Computed values

1. bare TiN(100), reaction Mo(CO)6 → Mo(CO)5* + CO* at a full inhibitor layer of thiophene (bound by thiophene → C4H3S* + ½ H2; 3.9 per nm²), less one molecule per cell,, 1.78 nm² cell, gas at 10 Pa: transition-state theory on r2SCAN+rVV10 (remark: not checked against measurements; other bonds change too; the inhibitors move aside, over an unknown barrier; the product can fall back, so it assumes a further step that takes 1 s; with estimated vibrations) log10 of the net rate per site in s⁻¹ at 150 °C, ignoring competing reactions -4.2, log10 of the net rate per site in s⁻¹ at 250 °C, ignoring competing reactions -6.4, log10 of the net rate per site in s⁻¹ at 350 °C, ignoring competing reactions -7.9
2. bare TaN(100) (cubic, distorted), reaction [C2H3O2]* + Ta(NMe2)5 → NMe2* + [C2H3O2]Ta(NMe2)4* (Ta(NMe2)5 = pentakis(dimethylamido)tantalum) at a full inhibitor layer of acetic acid (bound by AcOH → C2H3O2* + ½ H2; 5.2 per nm²), less one molecule per cell,, 1.54 nm² of surface per supercell: r2SCAN+rVV10 (remark: not checked against measurements; from a constrained structure, not a true saddle; the ideal slab's distortion is peculiar to this cell) transition-state energy relative to the separated reactants 1.82 eV, E_a from the adsorbed state 3.03 eV
3. amorphous InGaZnO4 with 6.9 OH per nm², reaction O-H* + MoOCl4 → O-MoOCl3* + HCl, 1.16 nm² cell: optB88-vdW//r2SCAN+rVV10 (remark: r2SCAN+rVV10 missed its lab check on barriers; a higher saddle may lie on the way; an unconfirmed saddle; one patch of a glass that a learned potential made; the slab has a lower form) transition-state energy relative to the separated reactants -0.72 eV
4. clean Cu(111), reaction Ru(tmm)(CO)3 → Ru(tmm)(CO)2* + CO* (Ru(tmm)(CO)3 = tricarbonyl(trimethylenemethane)ruthenium) at a full inhibitor layer of 1-hexene (bound by BuCHCH2 → C6H11* + ½ H2; 2.7 per nm²), less one molecule per cell,, lateral cell area 1.48 nm², under 10 Pa of gas: transition-state theory on r2SCAN+rVV10 (remark: not checked against measurements; an unconfirmed saddle; the inhibitors move aside, over an unknown barrier; the product can fall back, so it assumes a further step that takes 1 s; with estimated vibrations) log10 of the net rate per site in s⁻¹ at 150 °C, ignoring competing reactions 4.2, log10 of the net rate per site in s⁻¹ at 250 °C, ignoring competing reactions 2.3, log10 of the net rate per site in s⁻¹ at 350 °C, ignoring competing reactions -0.2